DFT results

## Hf2AlSi2 (space group Immm)
r2SCAN results
elastic constant (C44): 94.4 GPa
elastic constant (C55): 125 GPa
elastic constant (C66): 93.1 GPa

## Y3Pd7Ga4 (space group C2/m, monoclinic)
r2SCAN results
states at the Fermi level: 0.41 per eV per atom

## TaFe2B4 (space group Immm)
r2SCAN results
states at Fermi level with spin-orbit coupling: 0.31 per eV per atom
cohesive energy with spin-orbit coupling: 6.37 eV/atom

## Ba2MnZn2As2O2 (space group I4/mmm)
r2SCAN results
bulk over shear modulus: 1.57
longitudinal sound speed: 4.53 km/s
transverse sound speed: 2.66 km/s
mean sound speed: 2.95 km/s
Debye temperature: 327 K
minimum lattice thermal conductivity: 0.76 W/(m K)